| compound | space group | method | net magnetization [μB per atom] |
|---|---|---|---|
| SeS | P3_221, trigonal | HSE06+D3 | 0.00 |
| KSc2Hf3B8O2 | P-6m2, hexagonal | r2SCAN | 0.00 |
| Li2BeGeSe4 | I-4, tetragonal | r²SCAN+rVV10 | 0.00 |
| MgAl2SiN4 | I-42m, tetragonal | r2SCAN | 0.00 |